DFT results

Q: What does LDA+U+SOC give for the (001) facet of B1 NdP (d_slab = 5.8 Å)?
A: The net moment is 1.46 μB/atom.

Task: estimate the r²SCAN result for the (11-20) facet of SrCuO6I (No. 149) (d_slab = 10.3 Å).
Answer: net moment 0.11 μB/atom

Task: estimate the GGA-PBEsol result for the (010) facet of VCo5 (No. 65) (d_slab = 10.5 Å) (remark: doubtful).
Answer: net moment 0.83 μB/atom

Q: What does HSE give for the (10-10) facet of Y3MnAl3Ge2 (No. 189) (d_slab = 6.0 Å) (remark: not the ground state)?
A: The net moment is 0.43 μB/atom.